## KNdO₂ in R3̄m
HSE06 results
net spin moment: 0.8 μB per atom

## Ce₂FeO₄ in I4/mmm
PBEsol results
net spin moment: 0.5 μB per atom

## MnCo₂Ni₉ in P4/mmm, at 4 GPa
AM05 results
net spin moment: 1.0 μB per atom

## ReTe₂Cl₁₂ in P1̄, uniaxial strain ε = +2.4% along [001]
r2SCAN-L results
net spin moment: 0.2 μB per atom

## CsMnC₃N₃ in Fm3̄m, uniaxial strain ε = -1.5% along [111]
OFR2 results
net spin moment: 0.1 μB per atom

## D019 Fe₃Ga in P6₃/mmc, +3% (0001) biaxial strain, out-of-plane dimension fixed
r²SCAN results
net spin moment: 1.9 μB per atom

## MnGe₂ in P4/mmm, AFM, alternating (100) planes
TM results
net spin moment: 0.0 μB per atom

## SrIr2O6 in P-31m
TASK results
net spin moment: 0.2 μB per atom

## MnPt₃ in P6₃/mmc
PBEsol results
net spin moment: 1.1 μB per atom
lab value: MnPt3 (Cu3Au type, Pm-3m): saturation moment per atom = 1.01 μB (0 K, ordered state)

## LiCrO₂ in C2/m, (001)-plane biaxial strain: -0.75%
PBEsol results
net spin moment: 0.0 μB per atom

## CoCuSn in I4mm, at 8 GPa
LDA results
net spin moment: 0.2 μB per atom

## Ti₂TaNbO₈ in Pnc2, at 12 GPa
PBEsol results
net spin moment: 0.1 μB per atom